Relaxed structures from a DFT study of antisite disorder in YSi (Cmcm); long-range order parameter 0.75, where 1 is ordered and 0 random

They can include metastable forms, forms that only their symmetry keeps from distorting, and reference structures, such as a clean host or a free molecule. Many lattices were held, and may come from another functional. Learned potentials proposed many of the starting structures, and made any amorphous part.

A periodic cell (96 Si and 96 Y atoms), relaxed in PBEsol with the lattice free:
192
Lattice="-14.4693 5.2345 0.0432 -4.2138 -10.7882 -11.8372 -4.2629 -10.7416 11.8129" pbc="T T T"
Y -8.16 -9.091 -11.155
Si -16.572 -5.969 -10.976
Y -7.692 -11.789 -9.573
Si -10.264 -9.64 -9.244
Y -14.729 -7.184 -9.159
Si -16.873 -4.458 -9.22
Y -18.621 -6.939 -8.875
Y -10.394 -6.897 -8.861
Si -12.573 -4.781 -8.864
Si -6.151 -9.719 -8.759
Si -8.946 -12.782 -7.486
Y -15.063 -4.775 -7.202
Y -12.468 -9.352 -7.068
Si -6.323 -11.547 -6.95
Y -8.561 -9.393 -7.022
Si -4.047 -6.195 -6.969
Y -10.407 -3.836 -7.036
Y -6.522 -14.488 -6.893
Y -4.139 -9.239 -6.858
Si -12.556 -6.312 -6.911
Si -8.326 -6.237 -6.888
Si -13.745 -2.539 -6.857
Y -16.657 -9.413 -6.793
Si -10.891 -11.757 -6.614
Si -16.983 -6.649 -6.521
Y -16.221 -1.964 -5.253
Si -6.514 -9.885 -5.187
Si -3.925 -4.526 -5.145
Y -12.248 -0.951 -5.129
Si -14.476 -10.289 -5.046
Y -6.102 -6.95 -4.996
Si -8.337 -4.655 -4.968
Y -16.63 -12.321 -4.94
Si -18.829 -10.033 -4.867
Si -10.542 -10.027 -4.877
Y -10.422 -6.922 -4.941
Si -16.718 -4.953 -4.864
Si -8.454 -15.305 -4.783
Y -8.439 -12.254 -4.785
Y -14.601 -7.173 -4.819
Y -12.768 -4.228 -4.848
Y -19.046 -6.963 -4.558
Y -12.484 -12.457 -4.441
Y -15.669 0.891 -3.569
Si -3.557 -8.32 -3.456
Si -3.781 -5.859 -3.209
Y -6.149 -3.867 -3.226
Si -5.365 -9.762 -3.149
Si -8.401 -16.897 -2.959
Y -18.625 -14.614 -2.972
Si -18.721 -11.669 -3.009
Y -16.634 -9.419 -3.008
Y -8.44 -9.177 -3.044
Si -12.51 -6.344 -2.951
Si -14.615 -11.558 -2.9
Y -12.55 -9.309 -2.908
Si -8.166 -6.158 -2.933
Y -6.357 -14.554 -2.793
Si -10.374 -11.49 -2.805
Si -16.782 -6.432 -2.85
Y -10.209 -3.96 -2.756
Si -10.481 -0.851 -2.84
Si -12.372 -16.959 -2.67
Y -10.438 -14.638 -2.722
Y -14.943 -4.275 -2.704
Y -14.583 -14.542 -2.588
Si -3.311 -3.098 -2.423
Si -7.359 -11.874 -2.183
Y -12.877 -1.953 -1.699
Y -5.766 -7.251 -1.626
Si -18.317 -7.821 -1.44
Y -16.604 -1.806 -1.198
Si -14.212 0.459 -1.186
Si -20.803 -15.329 -1.121
Si -6.524 -9.909 -1.057
Si -12.538 -4.79 -1.061
Y -8.412 -1.495 -1.054
Y -14.706 -17.709 -0.979
Y -20.748 -12.407 -1.017
Y -16.616 -12.345 -1.016
Si -18.72 -10.221 -1.024
Si -14.617 -10.05 -1
Si -10.416 -9.952 -0.952
Y -14.66 -7.109 -0.958
Si -6.36 0.768 -1.043
Y -13.791 3.328 -0.951
Si -8.433 -15.599 -0.939
Si -16.698 -15.374 -0.859
Y -12.581 -12.281 -0.906
Y -10.463 -6.97 -0.922
Si -16.929 -4.863 -0.886
Si -4.436 -4.666 -0.914
Si -12.566 -15.25 -0.817
Y -4.92 -1.722 -0.674
Si -8.356 -13.188 -0.387
Y -7.424 -4.733 -0.233
Y -11.393 0.49 -0.157
Si -10.511 -17.581 0.114
Y -5.684 -12.088 0.338
Si -1.551 -1.059 0.432
Y -1.858 -3.87 0.512
Y -8.736 -19.988 0.622
Si -14.524 -1.137 0.618
Y -16.708 -9.268 0.821
Si -18.645 -11.712 0.941
Si -10.358 -11.584 0.914
Y -12.526 -9.311 0.941
Si -12.722 -6.273 0.906
Y -14.625 -4.021 0.912
Si -8.334 -17.088 1.035
Si -16.737 -17.025 0.994
Si -12.633 -16.903 1.031
Y -6.425 -14.936 0.954
Y -18.747 -14.65 0.973
Y -10.447 -14.708 1
Y -8.39 -9.153 1.044
Y -8.321 1.471 0.985
Y -14.677 -14.753 1.1
Y -4.358 -9.389 1.064
Y -4.219 -6.449 1.128
Si -16.946 -6.332 1.058
Y -10.639 -3.944 1.134
Si -8.89 -6.334 1.534
Si -9.802 -1.141 1.569
Si -12.718 1.637 2.078
Si -11.016 -7.226 2.281
Y -4.887 -3.99 2.318
Y -6.965 -1.504 2.304
Si -18.667 -10.044 2.717
Si -7.807 -4.273 2.655
Y -12.662 -1.305 2.743
Y -8.32 -12.352 2.833
Si -14.491 -9.995 2.848
Si -8.425 -15.456 2.934
Y -12.479 -12.306 2.896
Y -16.52 -12.149 2.864
Si -10.402 -10.165 2.932
Y -14.793 -7.087 2.93
Si -10.508 0.726 2.887
Y -10.504 -17.631 2.999
Si -12.548 -15.358 3.011
Y -20.645 -12.411 3.008
Si -6.331 -10.096 2.955
Si -16.618 -4.622 2.965
Y -16.384 -1.558 3.015
Y -6.539 -6.969 3.153
Si -14.698 0.872 3.155
Y -18.506 -7.099 3.387
Si -11.799 -3.823 3.865
Y -9.562 -5.746 4.248
Y -9.67 -1.96 4.419
Si -12.648 -5.988 4.456
Y -6.35 -14.508 4.666
Y -12.261 -8.926 4.716
Si -14.453 -11.375 4.775
Si -18.681 -11.128 4.796
Si -4.292 -6.007 4.765
Y -14.513 -3.757 4.839
Y -10.453 -14.679 4.921
Si -10.424 -11.73 4.859
Y -8.432 -9.303 4.93
Y -4.279 -9.066 4.86
Si -6.335 -11.477 4.954
Si -16.517 -5.888 5.021
Si -14.522 -0.75 4.998
Si -16.19 -8.278 5.269
Y -6.488 -3.944 5.254
Si -18.148 -9.279 6.069
Si -14.463 -9.643 6.547
Y -11.338 -4.859 6.6
Si -10.597 -10.112 6.746
Si -9.111 -6.985 6.652
Y -12.651 -12.296 6.807
Y -14.296 -6.701 6.816
Y -8.376 -12.29 6.919
Si -6.372 -9.96 6.947
Y -18.636 -6.693 6.907
Si -16.496 -4.392 6.897
Y -16.646 -1.477 6.894
Y -6.262 -6.884 7.072
Si -8.438 -4.646 7.176
Si -11.093 -7.516 7.76
Y -16.435 -9.045 8.498
Y -8.78 -9.018 8.664
Y -4.09 -9.033 8.727
Si -10.607 -11.467 8.773
Si -16.49 -6.033 8.781
Y -12.763 -9.346 8.851
Si -12.489 -6.018 8.997
Y -6.449 -11.194 9.675
Si -6.444 -8.206 10.12
Y -14.544 -6.805 10.826

A periodic cell (96 Si and 96 Y atoms), relaxed in PBEsol with the lattice free:
192
Lattice="0.1401 0.2813 15.628 -14.6997 5.2621 -0.0389 -6.321 -15.847 -0.3483" pbc="T T T"
Y -17.193 -9.08 0.139
Si -14.897 -11.374 0.346
Si -18.484 -6.553 0.28
Y -6.284 -14.265 0.493
Y -11.29 -7.681 0.623
Si -12.667 4.398 0.735
Y -12.705 1.351 0.811
Y -8.513 1.439 0.817
Y -4.279 1.5 0.777
Y -15.027 -1.722 0.922
Y -10.687 -1.258 0.869
Si -6.478 -0.804 0.924
Y -7.907 -9.031 1.022
Y -13.898 -4.756 1.023
Y -2.131 -3.817 0.986
Si -2.173 -0.902 0.967
Si -8.476 -6.213 1.108
Si -4.332 -5.923 1.098
Y -4.269 -8.78 1.211
Si -16.052 -6.648 1.193
Y -6.616 -3.789 1.203
Si -5.886 -11.242 1.258
Y -10.644 -4.449 1.273
Y -14.472 -8.795 1.895
Y -12.575 -11.853 2.15
Si -16.582 -4.32 2.223
Si -8.406 -15.025 2.403
Y -16.837 -12.018 2.363
Si -18.885 -9.801 2.396
Si -10.321 -9.757 2.433
Y -8.285 -12.025 2.607
Y -14.707 3.779 2.739
Si -12.55 -6.535 2.809
Y -4.288 -1.435 2.814
Si -14.753 0.741 2.814
Si -6.364 0.866 2.764
Si -4.293 -4.357 2.949
Si -10.529 0.777 2.851
Y -18.51 -6.756 3.03
Y -8.389 -1.513 3.039
Si -6.05 -9.689 3.099
Si -8.448 -4.644 3.144
Y -16.993 -1.271 3.105
Y -12.693 -1.491 3.194
Y -6.296 -6.805 3.276
Si -15.009 -3.21 3.608
Si -12.894 -4.3 3.877
Y -15.17 -6.012 4.037
Si -8.337 -9.53 4.088
Y -9.865 -7.116 4.117
Si -14.688 -11.152 4.153
Si -10.609 -11.373 4.277
Y -6.253 -14.321 4.351
Y -12.66 -8.967 4.38
Y -16.837 -9.114 4.461
Y -4.175 1.579 4.609
Si -12.605 4.462 4.643
Si -6.05 -11.463 4.744
Si -2.081 -0.686 4.705
Y -8.424 1.643 4.716
Y -3.722 -9.07 4.788
Y -2.114 -3.63 4.843
Si -10.52 -0.663 4.847
Si -6.29 -0.642 4.768
Y -12.628 1.587 4.762
Y -6.26 -3.654 4.911
Si -14.765 -0.511 4.901
Si -4.187 -5.917 5.014
Y -10.436 -3.68 4.99
Si -12.484 -6.213 5.436
Si -7.718 -6.119 5.779
Si -17.084 -6.573 5.909
Si -10.507 -9.623 6.016
Y -8.427 -11.739 6.207
Si -14.746 -9.846 6.238
Si -19.2 -7.525 6.169
Si -8.385 -14.877 6.266
Y -16.816 -11.923 6.315
Y -12.602 -11.802 6.329
Si -18.918 -9.877 6.263
Si -6.187 -9.685 6.308
Si -14.702 -7.474 6.37
Si -5.69 -7.346 6.439
Si -16.288 -4.365 6.664
Y -4.06 -1.358 6.726
Si -10.564 0.978 6.705
Si -14.697 1.075 6.747
Y -14.712 3.963 6.657
Si -4.157 -4.286 6.839
Si -8.291 -3.973 6.817
Y -16.673 -1.36 6.831
Y -12.705 -1.292 6.751
Y -8.443 -1.215 6.779
Si -10.202 -6.025 6.943
Y -6.168 0.895 7.067
Si -14.008 -3.899 7.463
Y -8.397 -8.426 7.716
Si -12.573 -5.76 7.887
Y -12.643 -8.764 8.015
Si -10.441 -10.942 8.094
Y -16.853 -8.766 8.127
Y -6.266 -14.046 8.187
Si -14.712 -11.067 8.291
Si -6.256 -10.969 8.273
Y -10.034 -13.901 8.36
Y -4.166 -8.852 8.403
Si -16.898 -5.814 8.421
Si -8.233 -5.621 8.51
Y -10.505 -3.486 8.565
Si -2.013 -0.546 8.625
Si -12.636 4.665 8.626
Si -4.249 -5.854 8.665
Y -6.259 -3.484 8.739
Y -2.078 -3.536 8.731
Si -10.596 -0.53 8.668
Si -14.7 -0.446 8.675
Y -12.614 1.722 8.665
Y -8.745 1.886 8.656
Si -14.665 -3.205 9.601
Y -10.653 -6.511 9.879
Y -8.363 -11.626 10.03
Si -10.572 -9.506 9.994
Y -14.565 -6.389 10.022
Y -12.491 -11.761 10.073
Si -14.657 -9.473 10.147
Y -6.291 0.664 10.124
Y -16.854 -11.809 10.18
Si -18.862 -9.549 10.157
Si -6.374 -9.477 10.226
Y -18.955 -6.532 10.167
Si -16.737 -4.277 10.395
Si -8.278 -14.683 10.459
Y -6.44 -6.585 10.486
Si -12.523 -4.206 10.532
Y -16.779 -1.309 10.534
Si -8.6 -4.423 10.594
Si -4.222 -4.29 10.615
Y -8.578 -1.375 10.611
Y -12.648 -1.27 10.647
Si -10.567 0.995 10.616
Si -14.672 1.055 10.604
Y -14.703 4.112 10.621
Si -8.622 -8.448 10.687
Y -4.006 -1.349 10.667
Si -6.12 -13.779 11.127
Si -14.692 -11.19 11.98
Y -16.781 -8.87 12.067
Y -12.447 -8.999 12.192
Y -4.193 -8.822 12.235
Si -12.357 -6.02 12.21
Si -10.342 -11.211 12.266
Si -16.799 -5.896 12.264
Y -6.562 -3.627 12.344
Si -4.362 -5.883 12.411
Y -14.537 -3.714 12.509
Y -2.03 -3.563 12.492
Si -6.284 -0.679 12.549
Y -8.41 1.633 12.476
Y -4.308 1.581 12.534
Si -12.578 4.576 12.487
Y -10.488 -3.513 12.573
Si -14.76 -0.566 12.556
Si -10.503 -0.588 12.592
Si -2.114 -0.617 12.648
Y -12.617 1.666 12.564
Y -7.676 -9.607 12.974
Y -8.032 -12.855 13.053
Y -9.472 -6.59 13.195
Y -19.452 -6.866 13.41
Y -12.787 -12.049 13.921
Si -14.841 -9.702 13.94
Si -18.997 -9.72 13.963
Y -14.437 -6.871 14.185
Y -12.641 -1.476 14.27
Y -17.078 -1.054 14.328
Si -12.137 -4.98 14.377
Y -8.265 -1.403 14.442
Y -10.458 3.94 14.366
Y -4.468 -4.007 14.497
Si -14.711 0.835 14.543
Si -6.337 0.876 14.5
Si -10.454 0.956 14.457
Y -14.677 3.97 14.491
Y -4.232 -1.132 14.63
Si -5.526 -9.518 14.726
Y -6.189 -6.582 14.666
Si -8.222 -4.363 14.654
Si -2.092 0.7 14.656
Y -16.717 -4.395 14.778
Y -10.155 -10.547 15.123
Si -12.839 -9.459 15.243
Si -7.393 -11.379 15.255

A periodic cell (96 Si and 96 Y atoms), relaxed in PBEsol with the lattice free:
192
Lattice="0.0682 10.769 -11.8699 0.0031 -10.4961 -11.6202 -16.7408 -0.0551 0.0544" pbc="T T T"
Y -5.15 -0.522 -22.26
Si -0.798 1.254 -21.715
Si -14.991 1.138 -21.287
Y -8.519 -1.469 -20.89
Si -10.436 0.886 -20.864
Y -16.509 -1.446 -20.659
Si -6.361 1.295 -20.592
Y -12.555 -1.442 -20.46
Si -4.04 -2.44 -20.246
Y -2.853 0.263 -19.838
Si -14.565 0.013 -19.213
Y -5.9 -0.752 -18.934
Y -0.028 1.787 -18.93
Si -10.252 -0.579 -18.828
Y -6.351 -3.959 -18.746
Y -12.349 1.644 -18.676
Y -8.425 1.718 -18.718
Y -10.507 -3.561 -18.541
Y -1.891 -3.428 -18.466
Si -0.864 -0.852 -17.869
Si -4.308 1.587 -17.733
Y -14.391 -1.954 -17.256
Si -14.761 1.067 -17.12
Si -3.999 -4.778 -17.003
Si -2.124 0.997 -16.912
Y -14.745 3.863 -16.93
Y -2.161 3.864 -16.936
Si -11.516 -1.257 -16.801
Y -6.223 3.897 -16.775
Si -0.002 6.164 -16.845
Si -4.174 6.256 -16.762
Si -8.487 -4.387 -16.681
Y -8.392 -1.331 -16.663
Y -3.957 -1.33 -16.668
Si -10.313 0.952 -16.67
Y -10.419 3.829 -16.687
Si -8.392 6.208 -16.701
Si -12.651 -4.407 -16.608
Si -6.322 0.882 -16.622
Si -16.61 -4.384 -16.526
Y -12.268 6.319 -16.13
Si -0.196 -1.922 -15.715
Y -6.116 -3.56 -15.498
Y -12.878 0.963 -15.192
Y -0.025 1.372 -14.982
Si -12.816 3.789 -14.989
Si -0.029 4.503 -14.967
Si -4.136 4.629 -14.922
Y -2.013 6.908 -14.887
Si -4.301 -5.896 -14.752
Y -10.54 -3.502 -14.752
Si -6.207 -0.698 -14.779
Si -0.019 -5.874 -14.67
Y -2.15 -3.84 -14.698
Y -4.107 1.527 -14.728
Y -8.204 1.694 -14.73
Si -8.391 4.655 -14.698
Y -14.815 6.59 -14.688
Si -12.55 -5.872 -14.621
Si -8.424 -5.696 -14.643
Si -2.134 -0.802 -14.584
Si -10.356 -0.558 -14.623
Y -6.303 6.824 -14.632
Si -2.191 -6.896 -14.464
Y -14.71 -3.737 -14.491
Si -14.897 -0.923 -14.505
Y -9.744 7.408 -14.41
Si -12.339 7.31 -13.234
Y -3.981 9.088 -13.151
Y -2.064 3.841 -13.136
Y -11.226 4.735 -13.104
Si -6.382 -3.307 -12.954
Y -5.964 3.716 -12.958
Y -10.775 1.602 -12.868
Si -4.084 6.095 -12.916
Si -10.251 -9.325 -12.82
Si -4.302 -4.396 -12.759
Si -2.056 0.817 -12.783
Y -14.73 3.679 -12.848
Si -0.06 6.206 -12.821
Y -14.605 -6.583 -12.665
Y -10.422 -6.482 -12.715
Y -6.366 -6.487 -12.701
Si -0.046 -4.415 -12.67
Si -12.53 -4.314 -12.669
Y -4.202 -1.466 -12.72
Y -0.117 -1.491 -12.657
Y -12.631 -1.401 -12.659
Y -8.362 -1.31 -12.719
Si -14.718 0.785 -12.727
Si -6.207 0.785 -12.721
Y -0.049 9.439 -12.711
Si -14.807 -9.429 -12.579
Si -8.485 -4.25 -12.555
Si -5.679 -9.368 -12.54
Y -2.759 -8.852 -11.993
Si -8.333 7.943 -11.979
Y -10.939 9.564 -11.872
Si -0.017 -8.233 -11.783
Y -8.449 4.952 -11.771
Y -14.453 6.871 -11.094
Si -14.208 9.867 -11.146
Y -12.507 -8.914 -10.86
Si -16.691 4.552 -10.903
Si -4.111 4.565 -10.94
Si -2.192 9.807 -10.901
Y -8.282 -8.887 -10.796
Si -4.259 -5.981 -10.756
Si -0.075 -5.943 -10.822
Y -2.164 -3.811 -10.784
Si -10.533 -0.564 -10.825
Y -4.086 1.538 -10.776
Y -0.087 1.577 -10.78
Si -12.543 -5.985 -10.741
Si -8.437 -5.923 -10.667
Y -14.673 -3.747 -10.686
Y -10.533 -3.637 -10.653
Si -14.741 -0.768 -10.703
Si -6.264 -0.746 -10.719
Si -2.127 -0.734 -10.723
Y -8.304 1.49 -10.727
Si -12.726 4.478 -10.708
Y -10.752 6.774 -10.673
Y -5.907 6.836 -10.726
Y -2.174 6.839 -10.736
Si -5.138 -8.35 -10.451
Y -12.789 1.534 -10.549
Si -2.038 3.615 -10.468
Y -6.337 -3.709 -10.385
Y -6.425 3.754 -9.25
Si -8.45 5.954 -9.017
Y -2.194 -6.813 -8.903
Y -14.683 -6.745 -8.883
Si -6.239 0.82 -8.852
Si -10.506 0.884 -8.862
Y -10.496 3.835 -8.928
Si -0.04 6.071 -8.949
Y -10.51 -6.762 -8.787
Si -12.587 -4.492 -8.756
Si -0.039 -4.397 -8.811
Y -4.193 -1.463 -8.801
Y -12.604 -1.434 -8.759
Y -8.435 -1.409 -8.823
Y -0.035 -1.448 -8.788
Y -14.738 3.854 -8.759
Si -12.679 6.026 -8.766
Y -6.402 -6.595 -8.698
Si -4.194 -4.45 -8.743
Si -8.498 -4.429 -8.682
Si -14.783 0.822 -8.739
Si -2.117 0.787 -8.688
Si -14.741 6.959 -8.072
Y -2.408 3.928 -7.87
Si -0.091 -6.052 -7.006
Y -8.331 1.532 -6.977
Si -4.957 4.133 -6.997
Si -4.245 -5.98 -6.878
Si -2.095 -0.923 -6.867
Si -6.33 -0.792 -6.9
Si -10.46 -0.669 -6.926
Y -12.613 1.569 -6.896
Si -12.525 4.472 -6.852
Si -8.466 -6.078 -6.772
Si -12.581 -6.011 -6.812
Y -14.676 -3.809 -6.81
Y -6.352 -3.775 -6.778
Y -2.131 -3.82 -6.847
Y -10.5 -3.728 -6.849
Si -14.692 -0.722 -6.812
Y -4.238 1.375 -6.77
Y -0.038 1.549 -6.765
Si -16.668 4.623 -6.783
Y -12.464 -1.28 -5.055
Si -2.08 2.84 -5.139
Y -8.461 -1.442 -5.039
Si -2.082 0.478 -4.964
Si -10.448 0.942 -5.045
Y -10.468 3.942 -4.96
Y -4.285 -1.559 -4.877
Si -6.394 0.669 -4.883
Y -14.614 3.855 -4.903
Y -16.641 -1.611 -4.809
Si -14.644 0.71 -4.785
Y -6.509 3.77 -4.835
Y -4.196 1.573 -3.313
Y -8.413 1.851 -3.219
Y -0.118 1.609 -3.065
Si -10.401 -0.508 -2.993
Y -12.477 1.683 -2.993
Si -2.069 -0.688 -2.914
Y -13.828 -1.181 -2.199
Y -7.62 -0.779 -1.758
